Calculated properties

| formula | space group | case | theory | remark | result |
|---|---|---|---|---|---|
| K4Pd2S3O3 | Cm | - | r²SCAN | doubtful | electron effective mass m* 3.32 m0 |
| Mg2BeHg3Se3Te3 | Cm | - | HISS | - | calculated electronic band gap 1.3 eV |
| CuCdHgAs2O8 | P1 | - | GGA-PBEsol | - | enthalpy of formation -1.0 eV per atom |
| ZrC2 | P6/mmm | - | HSE | - | calculated electronic band gap 0.0 eV |
| Ti5TaAu2 | P-4m2 | - | GGA-PBEsol | - | calculated electronic band gap 0.0 eV |
| TiGe2O6 | P-31m | lattice parameters set to TiSn2O6 values | HSE | - | calculated electronic band gap 2.8 eV |
| BaZnO2 | P3121 | - | HSE | - | enthalpy of formation -2.1 eV per atom |
| AlGaNAs | Pmc21 | - | GGA-PBEsol | - | longitudinal acoustic velocity (polycrystalline average) 6.294 km/s; transverse acoustic velocity vT in polycrystalline form 3.486 km/s; Debye temperature ΘD from the average sound velocity 459.9 K |
| CuAgB2S2Se2 | C2 | biaxial ε∥ = -0.8%, (010) plane | PET-OMat-S (machine-learned potential) | - | average volume per atom 17 Å³ per atom |
| InGa3As2P2 | Amm2 | - | r²SCAN | - | enthalpy of formation -0.4 eV per atom |
| Mg4TeS3 | Cm | - | SCAN+rVV10 | - | excess enthalpy over a mechanical mixture of P63mc MgTe and P63mc MgS 50.97 meV per atom |
| L12 Mn3Ge | Pm-3m | -1.2% uniaxial strain along [001] | CHGNet 0.3.0 (machine-learned potential) | without LO-TO splitting | highest optical phonon frequency at Γ 158 1/cm |
| AgSb3 | P4/mmm | - | SG4 | - | electronic density of states near the Fermi level (within about 0.2 eV) 0.468 states/eV per atom; mean Fermi speed 9.479 10⁵ m/s |
| ZrRuSi | Pnma | - | r²SCAN | - | Debye temperature ΘD from the average sound velocity 456.7 K |
| Cs3RbAu2P2 | Pm | - | GGA-PBEsol | - | electron effective mass m* 0.38 m0 |
| infinite-layer LaNiO2 | - | biaxial ε∥ = -2.4%, (001) plane | r²SCAN | doubtful; without LO-TO splitting | highest optical phonon frequency at Γ 625 1/cm |
| La2TeS | R3m | - | WC | doubtful: the average over energy may be far from the value at the Fermi level itself, and can even change the other way | electronic density of states near the Fermi level (within about 0.2 eV) 0.236 states/eV per atom |
| LaVO4 | I41/a | under 1.5 GPa pressure | r²SCAN | - | wavenumber of the lowest-lying optical phonon at the Brillouin zone centre (negative if imaginary) 106.2 1/cm; average high-frequency dielectric constant 4.515; mean long-wavelength refractive index 2.125; birefringence Δn (ne − no) -0.062 |
| MgNb2B6 | P6/mmm | - | r²SCAN | - | single-crystal elastic constant C33 458.2 GPa; single-crystal elastic constant C44 230.4 GPa; polycrystalline Poisson's ratio ν (Hill average) 0.141; longitudinal acoustic velocity (polycrystalline average) 10.13 km/s; transverse acoustic velocity vT in polycrystalline form 6.547 km/s; Debye temperature ΘD from the average sound velocity 1022 K |
| Ca2Mg3Pd | R-3m | - | WC | - | calculated electronic band gap 0.0 eV |
| Cd3Zn2Se2Te3 | Imm2 | - | GGA-PBEsol | - | wavenumber of the lowest-lying optical phonon at the Brillouin zone centre (negative if imaginary) 27.45 1/cm |
| AuIn2Sn | I-4m2 | - | GGA-PBEsol | - | in-plane ρλ product 8.208 10⁻¹⁶ Ω m²; ρλ along the c-axis 8.521 10⁻¹⁶ Ω m² |
| InAl3P3As | P3m1 | on the lattice of GaAl3P3As | r²SCAN+D3(BJ) | - | calculated electronic band gap 1.7 eV |
| NbMoSeTe3 | P3m1 | biaxial ε∥ = -1.5%, (0001) plane | r²SCAN+rVV10 | - | electron spin polarization in an energy window around EF -29.83 %; largest atomic spin magnetic moment 0.542 Bohr magnetons; strain energy 5.652 meV per atom; mean in-plane stress σ∥ (positive = tensile) -2.450 GPa |